First-principles data

HSE06 ΔSCF run on SiO2/Si0.75Ge0.25(001) strained to Si, O atom (bonded to 2 Si at 1.59 to 1.70 Å with an angle of 161°; 2.4 Å from the defect's centre; 0.4 Å into the Si0.75Ge0.25 from the interface) at a Ge vacancy (charge 0; 2.1 Å into the Si0.75Ge0.25 from the interface) in a stack (remark: atoms' shifts narrowly missed their lab check; one small model of the interface; the alloy is an ordered stand-in) finished: change in the same atom's O 1s binding energy on introducing the defect = -0.81 eV
r2SCAN + T-matrix and Boltzmann transport run on diamond cubic Si, N at an interstitial site, defect charge -1, concentration 1e20 cm⁻³, carrier-phonon scattering not included (remark: this method missed its lab check on dopants that give free carriers; rough, as an atom is too loosely held to be harmonic; its structure depends on the supercell's size) finished: κ_L reduction at 300 K = 39 %, additional thermal resistivity at 300 K = 3.9 m K/kW
HSE06 ΔSCF on r2SCAN+rVV10 geometries run on bare Ge(100), with buckled dimers (p(2×2)), Cl atom (bonded to B, and to Ge of the surface) of intact adsorbed BCl3, coverage 0.78 per nm² (remark: its lab check passed, but had no case like this; partly dissociated, with a bond stretched by over 18%; at best metastable, as a reacted form is lower) finished: E_B(Cl 2p3/2) (adsorbate-free surface E_vac = 0, calibrated to one experimental line) = 203.51 eV
HSE06 run on wurtzite ZnO, defect pair of a F atom occupying an O lattice site and a Sn atom occupying a Zn lattice site, energetically preferred configuration in each charge state (remark: not checked against measurements) finished: lowest eigenvalue of the elastic dipole tensor in charge state +1, with the Fermi level at the VBM (positive for lattice expansion) = 8.8 eV, elastic dipole tensor, middle principal component, q = +1, E_F at VBM, positive if the defect expands the lattice = 10.6 eV, largest eigenvalue of the defect force-dipole tensor at charge +1, with the Fermi level at the valence band edge (positive when the defect expands the lattice) = 14.3 eV
LAK on r2SCAN geometries run on In-Ga-O in the amorphous phase (In:Ga at. ratio 2:1), O atom (bonded to 2 In and 2 Ga; 2.66 Å from the defect) at an O vacancy holding one H (charge +1; as H on metal; the missing O was bonded to 2 In and 1 Ga; nearest metals In at 1.9 Å, Ga at 2.0 Å, In at 2.5 Å, In at 3.4 Å and In at 3.4 Å) (remark: such values missed their lab check; a learned potential made the glass) finished: ¹⁷O QCC (C_Q) = 1.71 MHz
r2SCAN run on lutetium-doped wurtzite GaN (33.3% of cation sites), (0001) film, -3% biaxial strain, one Ga32Lu16N48 SQS (remark: the same calculation in HSE06 missed its lab check) finished: theoretical band-gap energy (counting any defect levels) = 2.6 eV
r2SCAN+rVV10 run on Q³ α-cristobalite SiO2(101) surface (4.9 SiOH nm⁻²), gain peak (mostly the scissor of OH2 bonded to Y) in the infrared difference spectrum (after less before, reacting groups only, field normal to the surface, 20 cm-1 line width) of the step Y-O-H* + HfCl4 → Y-O-HfCl3* + HCl (earlier: YCp3 binds at O-H and loses Cp as CpH, then H2O replaces the grafted group's Cp with OH, releasing CpH (twice)), cell covering 1.6 square nanometres (remark: such values missed their lab check in r2SCAN+rVV10; one OH had gained or lost an atom beforehand, which the equation doesn't show; noisy force constants; the product may have lower forms) finished: wave number (harmonic) = 1641 1/cm
PBEsol run on Ir (Fm-3m, no. 225), random distribution of As on the Ir sublattice, 12.0 defects per 100 lattice sites finished: root mean square deviation (RMSD) of atomic positions from the lattice sites = 0.10 Å, maximum principal strain of any cell against the equal-volume ideal crystal, uncertainty up to 2 percentage points = 0.3 %
r2SCAN+rVV10 run on bare Cu(111), C atom (bonded to 3 H and C; 3.5 Å above the adsorbate-free surface's top heavy atom; one of 2 alike) of intact adsorbed dicobalt hexacarbonyl tert-butylacetylene, coverage 0.67 per nm² (remark: partly dissociated, with a bond stretched by over 18%) finished: shortest C-H bond distance = 1.09 Å, C-H bond length (max) = 1.10 Å, bonded C–C distance = 1.53 Å
r2SCAN run on In-Zn-O in the amorphous phase (In:Zn at. ratio 1:3), O atom (bonded to 1 In and 3 Zn; 3.08 Å from the defect) at an O vacancy (charge 0; the missing O was bonded to 1 In and 3 Zn; nearest metals Zn at 1.5 Å, Zn at 1.5 Å, In at 2.1 Å, Zn at 2.5 Å and Zn at 3.0 Å) (remark: such values missed their lab check; a learned potential made the glass; it may ionize in a larger cell) finished: ¹⁷O QCC (C_Q) = 4.28 MHz, quadrupolar asymmetry parameter η_Q = 0.76
r2SCAN run on Ga-Zn-O in the amorphous phase (Ga:Zn at. ratio 1:2), Zn atom (bonded to 4 O; 2.23 Å from the defect) at interstitial H (charge -1; as a hydroxyl; nearest metals Zn at 2.2 Å, Zn at 2.4 Å, Zn at 2.5 Å, Zn at 2.6 Å and Zn at 2.7 Å) (remark: such values missed their lab check; a learned potential made the glass; metals trap two of the electrons, and in HSE06 such forms are almost never as stable as charge +1; includes a lasting rearrangement of the glass) finished: ⁶⁷Zn quadrupolar coupling constant C_Q = 21.3 MHz, quadrupolar asymmetry parameter η_Q = 0.54
rev-vdW-DF2 run on atomic oxygen occupying a subsurface interstice of silicon/titanium-terminated TiSi(210), axes b < c < a, the most weakly bound atom of an adsorbed layer of 10.3 O atoms/nm² (10 per cell), with the others left on the surface, most stable site up to 2.15 Å deep (remark: this method missed its lab check on pure metals) finished: energy relative to the adsorbed state O* = -0.31 eV
PBEsol with a finer k-mesh on r2SCAN+rVV10 geometries run on TiN/o-ZrO2/TiN stack in short circuit ((001)-oriented Pca2_1 film, Ti-terminated (111) electrodes), 8 cation planes thick, rock-salt TiN strained to fit the film, abrupt single-domain model, polarization counted from cubic fluorite, with 1/2 O added for each outermost cation at its top interface, polarized away from the top interface (remark: not checked against measurements; includes any change in the interface's reconstruction) finished: uncorrected oxygen incorporation energy at the stoichiometric interface with respect to O2 at 0 K = -5.34 eV per O added
ωB97M-V//ωB97X-D3(BJ) run on gaseous Ti(C5Me5)H3, name: trihydrido(pentamethylcyclopentadienyl)titanium finished: weight of Ti-centered 3d orbitals in the relaxed anion's excess-electron orbital = 89 %, weight of C-centered 2p orbitals in the relaxed anion's excess-electron orbital = 5 %, RMS radius of the excess-electron orbital in the relaxed anion = 1.3 Å
r2SCAN run on amorphous phase of In-Ga-Zn-O with 1:4:1 cation stoichiometry, O atom (bonded to 1 In, 1 Ga and 1 Zn; 2.82 Å from the defect) at interstitial H (charge -1; as H on metal; nearest metals Zn at 1.7 Å, In at 1.8 Å, Ga at 2.8 Å, Ga at 2.9 Å and Ga at 3.4 Å) (remark: such values missed their lab check; a learned potential made the glass; usually not the lowest form at this charge) finished: ¹⁷O QCC (C_Q) = 3.57 MHz, quadrupolar asymmetry parameter η_Q = 0.73
rev-vdW-DF2 run on atomic I adsorbed on Si-terminated C54-TiSi2(111) precovered with 5.9 I per nm², 1.36 nm² of surface per periodic cell (remark: the surface itself rearranges; the layer has a lower arrangement that the search missed) finished: Bader charge on the adsorbate (net) = -0.37 e, adsorption-induced work function change = -0.08 eV, harmonic ν_max of the adsorbate = 107 1/cm
r2SCAN run on HfZrO4 (Pc), Al on Zr's site next to La on Hf's site, polar orthorhombic phase, Hf and Zr in alternate (001) planes, charge -2 (remark: such values missed their lab check, which had only other elements; the frozen core may make Hf's shifts 10 to 20% too large) finished: initial-state Hf 4f core-level binding energy shift relative to the pristine crystal for an atom 3.6 Å from the defect center = -0.54 eV, initial-state Hf 4f core-level binding energy shift relative to the pristine crystal for an atom 4.5 Å from the defect center = -0.27 eV
RPBE//rev-vdW-DF2 run on bond scission in Rh(CH2CHCH2)(CO)2* to give Rh(CH2CHCH2)(CO)* and CO* on the RhAl(110) slab terminated by Al and Rh and precovered with rhodium at 15.8 atoms/nm², 1.01 nm² of surface per periodic cell (remark: it may split as it lands) finished: activation energy from the adsorbed reactant = 0.04 eV
harmonic transition-state theory on RPBE//rev-vdW-DF2 run on reaction AlH2(EtCp)* → AlH(EtCp)* + H* on Al-terminated Ni2Al3(10-11) (remark: an adsorbate's ring lies on the surface, and has nearly left its metal) finished: log10 k_fwd (s⁻¹) at 200 °C = 13.0, log10 k_fwd (s⁻¹) at 300 °C = 13.1, log10 k_fwd (s⁻¹) at 400 °C = 13.1
r2SCAN with a full core hole run on amorphous phase of In-Ga-Zn-O with 3:2:1 cation stoichiometry, O atom (of a hydroxyl; neighbours Zn at 1.97 Å (which has 5 O), Zn at 2.16 Å (4 O), In at 2.22 Å (6 O); H at 0.984 Å; 0.98 Å from the defect) at interstitial H (charge +1; as a hydroxyl; nearest metals Zn at 2.4 Å, In at 2.5 Å, Zn at 2.5 Å, Ga at 2.6 Å and Zn at 2.7 Å) (remark: such values missed their lab check; a learned potential made the glass) finished: O K-edge XAS onset shift vs. the same atom in the defect-free structure = 2.11 eV, centre-of-gravity shift of the O K-edge absorption spectrum with respect to the same atom in the defect-free cell = 0.90 eV
HSE06 run on wurtzite AlN, defect pair of a C atom occupying a N lattice site and a S atom occupying a N lattice site, charge +1, spin 1/2, about Cs symmetry, nucleus: S with 4 Al at 2.21 to 2.30 Å, part of the defect, 2.96 Å from the atom with the most spin (remark: the isotropic part lacks core polarization) finished: isotropic ³³S hyperfine constant = 30.9 MHz, b(³³S) [A∥ = a + 2b] = 7.87 MHz
r2SCAN on HSE06 geometries run on monoclinic Ga2O3, defect pair of a Hf atom occupying a Ga lattice site and a Zn atom occupying a Ga lattice site, charge +1, spin 1/2, on the Ga site with 4 O at a mean 1.84 Å and the Ga site with 6 O at a mean 2.00 Å, about C1 symmetry, nucleus: Ga with 4 O at 1.83 to 1.88 Å, 3.26 Å from the atom with the most spin (remark: the isotropic part lacks core polarization; in a test radical the isotropic part was over 25% off the all-electron value) finished: isotropic hf interaction constant a of ⁶⁹Ga = -36.0 MHz, anisotropic part (A∥ − a_iso)/2 of the ⁶⁹Ga hyperfine interaction = 0.70 MHz
r2SCAN run on a Si vacancy near the interface of Si2N2O on Si(001), 7.8 Å into the Si from interface 1, at a site bonded to 4 Si (remark: one site in one model; shallow levels aren't counted; a nearby site is lower; a lower state of another sort isn't counted) finished: stable charge state at the Si VBM = 0.00 e, defect charge state with the Fermi level at the Si conduction band edge = -1 e
ωB97M-V with measured sublimation enthalpies run on reaction Ru(hfac)2(CO)2(g) + 5 H2(g) + 6 O2(g) → Ru(s) + 6 CO2(g) + 6 CO(g) + 12 HF(g), hfac: hexafluoroacetylacetonate (remark: this method missed its lab check) finished: enthalpy of reaction at 298 K = -27.40 eV
ωB97M-V with measured sublimation enthalpies run on molybdenum deposition via MoF5(g) + 5 Al(CH3)3(g) → Mo(s) + 5 Al(CH3)2F(g) + 5/2 C2H6(g) (remark: this method missed its lab check) finished: enthalpy of reaction at 298 K = -9.02 eV
transition-state theory on RPBE//r2SCAN+rVV10 run on fluorinated m-HfO2(-111), F areal density 18.3 × 10¹⁴ cm⁻², ligand transfer F* + PCl3 → Cl* + PFCl2, which hands Cl to a top Hf atom (originally bonded to 5 F and 3 O), simulation cell with a 1.31 nm² cross-section parallel to the surface (remark: r2SCAN+rVV10 missed its lab check on barriers; a lower path may exist; the starting site has a lower form; the surface is metastable, as it has a lower form) finished: log10 r (r in s⁻¹ per free site) from the gas phase at 1 Torr, 150 °C = -24.1, log10 r (r in s⁻¹ per free site) from the gas phase at 1 Torr, 250 °C = -19.4, log10 r (r in s⁻¹ per free site) from the gas phase at 1 Torr, 350 °C = -16.2
r2SCAN run on In-Ga-O in the amorphous phase (In:Ga at. ratio 3:1), In atom (bonded to 6 O; 2.61 Å from the defect) at interstitial H (charge -1; as a hydroxyl; nearest metals In at 2.6 Å, In at 2.6 Å, In at 2.9 Å, In at 3.2 Å and In at 3.5 Å) (remark: not checked against measurements; a learned potential made the glass; metals trap two of the electrons, and in HSE06 such forms are almost never as stable as charge +1; without the cell's charged background, about 0.2 eV higher per unit of positive charge; with the core hole its sign may differ) finished: initial-state In 1s core-level binding energy shift relative to the In average in the defect-free film = 0.30 eV, initial-state chemical shift of the In 1s XPS binding energy from the same atom's defect-free value = 0.13 eV
r2SCAN run on 4H-SiC, defect pair of interstitial C and interstitial C, 4H polytype, charge +1, Cs symmetry, local vibrational mode: the 3rd highest of 4, shared by the defect's C and C finished: wave number within the harmonic approximation = 1226 1/cm, harmonic wavenumber for ¹²C → ¹³C isotopic substitution at both C sites of the defect = 1193 1/cm
PBEsol on HSE06 geometries run on orthorhombic Hf0.5Zr0.5O2(100)/amorphous SiO2 stack, O vacancy with added 2 F (charge 0; at the interface; nearest its centre are F at 1.0 Å, Hf at 1.6 Å and F at 1.7 Å) in a stack (remark: atoms' shifts narrowly missed their lab check; one small model of the interface; the alloy is an ordered stand-in) finished: defect-induced initial-state ΔE_B(Hf 4f) for one atom at a distance of 1.6 Å from the defect center = -0.25 eV, defect-induced initial-state ΔE_B(O 1s) for one atom at a distance of 2.4 Å from the defect center = -0.20 eV, defect-induced initial-state ΔE_B(O 1s) for one atom at a distance of 2.5 Å from the defect center = -0.02 eV, initial-state O 1s BE shift due to the defect for the atom with the lower of 2 distinct values 2.7 Å from its center = 0.04 eV, defect-induced O 1s BE shift without final-state effects (one atom 2.7 Å from the defect center, higher signed value of the 2 site types there) = 0.23 eV, defect-induced initial-state ΔE_B(Si 2p) for one atom at a distance of 2.7 Å from the defect center = 0.19 eV
DD-r2SCAN run on InGaZnO4 (P2/m), Ga on Zn's site next to Zn on Ga's site, with its cations ordered, net spin 1 μB at charge +1 and 0 μB at charge 0, in a metastable form at charge 0 (remark: such values missed their lab check) finished: free-to-bound emission linewidth at 0 K (electron capture in charge state +1) = 0.51 eV
binary-encounter-Bethe (BEB) theory on G0W0 levels//ωB97X-D3(BJ) run on gaseous SnCl3(NHMe), name: trichloro(methylamido)tin (remark: this method missed its lab check) finished: total electron-impact ionization cross section at the peak = 18.9 Å²
DD-PBE0 on HSE06 geometries run on hexagonal La2O3, defect pair of a Hf atom occupying a La lattice site and a vacant La site, charge +1, spin 1/2, about C1 symmetry, nucleus: La with 8 O at 2.29 to 2.95 Å, 2.79 Å from the atom with the most spin (remark: a lower, rearranged state exists; the isotropic part lacks core polarization) finished: A_iso(¹³⁹La) = -10.1 MHz, anisotropic ¹³⁹La hyperfine coupling constant b (A∥ = a + 2b) = 2.92 MHz